Computed values

| Compound | Symmetry | measured | Functional | Bulk modulus [GPa] |
|---|---|---|---|---|
| Li2ZnCl4 | Fd-3m | - | DFT-r2SCAN | 36 |
| EuMg2Sb2 | P-3m1, trigonal | - | DFT-r2SCAN | 42 |
| W2TcBe3 | P63/mmc, hexagonal | - | DFT-r2SCAN | 237 |
| CaCO3 | P321 | CaCO3 (calcite, R-3c): bulk modulus = 73.2 GPa | DFT-r2SCAN | 83 |